DFT results

We ran DFT (r2SCAN) on Al on Y's site next to Ca on Y's site in cubic Y2O3 (Ia-3) (charge -1, on the Y site with 6 O at 2.25 to 2.33 Å, atom: Al with 4 O at 1.85 to 1.88 Å, part of the defect) and found that its ground-state partial charge on aluminum from Bader analysis is 2.48 e.
When a complex of the Zn vacancy and an Al substitutional on Zn (V_Zn–Al_Zn) in zinc-blende ZnS (charge -1, atom: Al with 4 S at 2.21 to 2.30 Å, part of the defect) is calculated with DFT (r2SCAN), the ground-state partial charge on aluminum from Bader analysis is 2.28 e.
We ran r2SCAN on r2SCAN+rVV10 geometries on a surface Al atom (bonded to 3 N, and to Cl of the adsorbate; 0.1 Å below the adsorbate-free surface's top heavy atom; one of 2 alike) beside intact adsorbed Si2Cl6 on clean (10-10) surface of AlN (θ = 1.08 nm⁻²) (remark: at best metastable, as a reacted form is lower) and found that its initial-state Bader charge of Al (no core hole) is 2.37 e, its Al Bader charge (core-hole state, incl. hole charge) is 2.58 e and its range (max − min) of Al 2p3/2 shifts over like atoms in the initial-state approximation is 0.09 eV.
When an Al atom (bonded to H and 2 C, and to 2 Ru of the surface) of intact adsorbed AlHMe2 on Ru(0001), with a full layer of H in fcc hollows (coverage 0.99 per nm²) is calculated with r2SCAN on r2SCAN+rVV10 geometries (remark: a bond of the surface opens), the initial-state Bader charge of Al (no core hole) is 2.21 e, the Al Bader charge (core-hole state, incl. hole charge) is 1.83 e and the adsorbate's uptake of Bader electrons in response to core ionisation (overstates the charge transfer) is 0.98.
We ran r2SCAN on r2SCAN+rVV10 geometries on an Al atom (in C4H10AlO; bonded to O and C, and to 2 Pt of the surface) of the adsorbed product of the step AlMe2(OiPr) → AlMe(OiPr)* + Me* on bare Pt(111) (coverage 0.94 per nm²) (remark: the program warned about the relaxation's electronic state; the product may have lower forms) and found that its initial-state Bader charge of Al (no core hole) is 2.25 e, its Al Bader charge (core-hole state, incl. hole charge) is 1.96 e and its adsorbate's uptake of Bader electrons in response to core ionisation (overstates the charge transfer) is 1.13.
We ran DFT (r2SCAN) on a complex of Cu in an interstitial position and a N substitutional on O (Cu_i–N_O) in α-aluminium oxide (R-3c) (net charge 0 e) and found that its QTAIM charge of a single Al atom 2.9 Å away from the defect centre is 2.50 e, its QTAIM charge of a single O atom 3.0 Å away from the defect centre is -1.69 e, its QTAIM charge of a single O atom 3.1 Å away from the defect centre is -1.65 e, its QTAIM charge of a single O atom 3.3 Å away from the defect centre is -1.68 e, its QTAIM charge of a single O atom 4.4 Å away from the defect centre is -1.68 e and its QTAIM charge of a single Al atom 5.4 Å away from the defect centre is 2.52 e.
When a surface Al atom (bonded to 7 Al, and to Cl of the adsorbate; 0.3 Å above the adsorbate-free surface's top heavy atom; one of 2 alike) beside intact adsorbed Si2Cl6 on uncovered (111) face of aluminum (θ = 0.91 nm⁻²) is calculated with r2SCAN on r2SCAN+rVV10 geometries (remark: partly dissociated, with a bond stretched by over 18%; at best metastable, as a reacted form is lower), the initial-state Bader charge of Al (no core hole) is 0.60 e and the Al Bader charge (core-hole state, incl. hole charge) is -0.64 e.
When C on As's site next to O on As's site in zinc-blende AlAs (F-43m) (charge 0) is calculated with DFT (r2SCAN), the QTAIM charge of a single Al atom 4.0 Å away from the defect centre is 1.98 e, the QTAIM charge of a single Al atom 4.2 Å away from the defect centre is 2.06 e, the mean QTAIM charge q(As) of 2 atoms 5.1 Å from the centre of the defect is -1.99 e, the mean QTAIM charge q(As) of 2 atoms 5.5 Å from the centre of the defect is -1.99 e, the QTAIM charge of a single As atom 5.8 Å away from the defect centre is -1.99 e and the QTAIM charge of a single Al atom 5.9 Å away from the defect centre is 1.99 e.
When a complex of an O substitutional on C and an Al substitutional on Si (O_C–Al_Si) in 4H-silicon carbide (P6_3mc) (4H polytype, charge +1, on the Si site with 4 C at 1.88 to 1.89 Å and the C site with 4 Si at 1.88 to 1.90 Å, atom: Al with 3 C at 1.94 Å and 1 O at 2.07 Å, part of the defect) is calculated with DFT (r2SCAN), the ground-state partial charge on aluminum from Bader analysis is 2.31 e.
We ran DFT (r2SCAN) on a complex of a Hf substitutional on La and an Al substitutional on La (Hf_La–Al_La) in hexagonal lanthanum(III) oxide (charge -1, atom: Al with 4 O at 1.77 to 1.84 Å, 1 Hf at 3.14 Å and 2 La at 3.23 Å, part of the defect) and found that its ground-state partial charge on aluminum from Bader analysis is 2.44 e.
When Al migration by the vacancy mechanism in ZrSi2 (Cmcm) (on Si's site, paired with a vacancy of Si, axes c < a < b) is calculated with DFT (r2SCAN), the Bader charge on Al at the saddle point is 0.73 e, the Al magnetic moment at the saddle point is 0 Bohr magnetons, the saddle-point relaxation volume is 0.6 Å3, the minimum Al-Si distance at the transition state is 2.60 Å and the minimum Al-Zr distance at the transition state is 2.86 Å.
When a complex of the O vacancy and a Sr substitutional on La (V_O–Sr_La) in rhombohedral perovskite lanthanum aluminum oxide (charge +1, atom: Al with 5 O at 1.77 to 1.87 Å, 2.1 Å from the defect) is calculated with DFT (r2SCAN), the ground-state partial charge on aluminum from Bader analysis is 2.48 e and the Al Bader charge variation ΔQ with respect to the perfect lattice is -0.04 e.